First-principles data

When Si4GeSn3 (R3m, rhombohedral) is calculated with PET-MAD-S 1.6 (machine-learned potential), the bulk modulus is 60 GPa.

We ran SevenNet-l3i5 (machine-learned potential) on Li2VNbS6 (R-3, rhombohedral) and found that its softest optical mode frequency at q = 0 (negative if unstable) is -167.9 1/cm.